Computed values

| crystal | space group | method | calculated onset–gap separation (E_onset − E_gap) [eV] | E_onset (direct absorption, α = 10/μm) [eV] | α at 589 nm (direct transitions only) [per μm] | ideal solar cell efficiency for a 0.5 μm thick absorber with direct absorption only [%] |
|---|---|---|---|---|---|---|
| VWSe2S2 | P-6m2 | r2SCAN+rVV10 shifted to the HSE06 gap | 0.54 | 1.42 | 14 | 14.6 |
| VTaO4 | Cmmm | r2SCAN+U shifted to the HSE06 gap | 0.72 | 3.03 | 0.00 | 3.9 |
| PdCoBr4 | C2/c | r2SCAN+U+rVV10 shifted to the HSE06 gap | 0.24 | 3.14 | 0.00 | 11.6 |
| 1T-ZrSe2 | P-3m1 | r2SCAN+rVV10 shifted to the HSE06 gap | 0.89 | 1.97 | 21 | 10.9 |